DFT results

Calculations on ZrCrN2 (R-3m, #166) with LDA yield a net magnetization of 0.50 μB per atom.

With PBE, we obtain for Mn4ZnAl11 (P4mm) a net magnetization of 0.49 μB per atom.

With r2SCAN, we obtain for LaPrCl6 (P-6, #174) (+1.6% equibiaxial strain in (0001)) a net magnetization of 0.25 μB per atom.

Calculations on Ba3B2Mn3O12 (P-62m, #189) with r2SCAN yield a net magnetization of 0.45 μB per atom.

With PBE, we obtain for RuCoPdNi (Pmmm) a net magnetization of 1.03 μB per atom.

Calculations on Ba2VFeO5 (Cc, #9) with r2SCAN yield a net magnetization of 0.00 μB per atom.

With PBEsol, we obtain for Ba2CoNiSe4 (P4mm, #99) a net magnetization of 0.00 μB per atom.

Calculations on FeCo2Ni (P4/mmm, #123) with PBE yield a net magnetization of 1.60 μB per atom.

Calculations on RbMnSb (P4/nmm, #129) with PBE+U yield a net magnetization of 0.00 μB per atom.

Calculations on Fe2AsBr (P-6m2) (spins ferromagnetic) with PBEsol yield a net magnetization of 0.95 μB per atom.

With PBE+U, we obtain for Co6InO8 (I4/mmm, #139) a net magnetization of 0.00 μB per atom.

Calculations on NaCrO2 (C2/m) (+1.5% uniaxial strain along [001]) with r2SCAN yield a net magnetization of 0.00 μB per atom.